At the DFT-r2SCAN level, Sc3InAl2N6 (space group Amm2) shows an atomic volume of 10.7 Å³ per atom. According to MS-B86bl, PdCo3GeSi3 (space group R3) (at 10 GPa) has a density of states N(E) averaged over approximately EF ± 0.2 eV of 0.416 states/eV per atom. According to DFT-HSE06, ZrGeO4 (space group I41/amd) has a calculated minimum direct energy gap of 6.367 eV. According to PET-OMat-S (machine-learned potential), MgZn5 (space group P-62m) has a formation energy per atom of -0.04 eV per atom.